First-principles data

NpZn₃As₃ (R3̄, No. 148) by r²SCAN shifted to the HSE06 gap → refractive index perpendicular to the c axis at 589 nm 3.78, refractive index along the c axis at 589 nm 3.93